Crystal	Space group	Functional	Formation enthalpy [eV atom⁻¹]
Hf₂Ti₃Si₄	P2₁/c	r²SCAN	-0.91